Calculations on MgCu2GeTe4 [I-42m] (+1.5% biaxial strain in the (001) plane) with r2SCAN yield a volume of 28.8 Å³/atom.
With vdW-DF-C09, we obtain for MoV₃C₄ [Pmm2] a volume of 11.6 Å³/atom.
With BLYP, we obtain for YGa₃O₆ [R3] a theoretical band gap of 2.89 eV.
Calculations on NbSnS₂Se₂ [P3̄m1] (-1.2% biaxial strain in the (0001) plane) with rVV10 yield a theoretical band gap of 0.00 eV.